{"formula": "clean InN(0001)-2×2 with In adatoms", "case": "reaction C3H8(g) → CH(CH3)2* + H* (dissociative adsorption; CH(CH3)2 goes to the In adatom and H to the In rest atom) at an adatom and the nearest rest atom (bare In and bare In), 1.30 nm² cell", "xc": "r²SCAN+rVV10", "transition-state Bader charge of the reacting C atom [e]": -0.16, "transition-state Bader charge of the reacting H atom [e]": -0.22}
{"formula": "H-terminated diamond(110)", "case": "reaction H(g) + H* → H2(g) (abstraction by a radical) at a surface C atom, surface cell area 1.07 nm²", "xc": "r²SCAN+rVV10", "transition-state Bader charge of the reacting C atom [e]": -0.07}
{"formula": "H-terminated AlN(0001) apart from the reaction site", "case": "reaction H2(g) + C2H5* → H* + C2H6(g) (exchange with a surface group; the molecule's H atom bonds to the surface group's C atom, and the rest of the molecule stays on the surface) at a surface Al atom, θ(H) = 3/4, H adsorbed on a neighbouring Al atom, in-plane cell area 1.00 nm²", "xc": "r²SCAN+rVV10", "transition-state Bader charge of the reacting C atom [e]": -0.72}